First-principles data

Crystal, Space group, Case, Theory, Remark, Lattice thermal conductivity perpendicular to the c axis at 300 K [W m⁻¹ K⁻¹], Lattice thermal conductivity along the c axis at 300 K [W m⁻¹ K⁻¹]
4H-SiC, P63mc, "Pt_C defect, 4H, C(k) site, neutral charge state, defect concentration 1×10²⁰ cm⁻³", PBEsol (partly with r2SCAN force constants) + T-matrix and Boltzmann transport, "the same calculation in r2SCAN missed its lab check; from a small supercell, whose images affect the defect strongly", 108, 99.9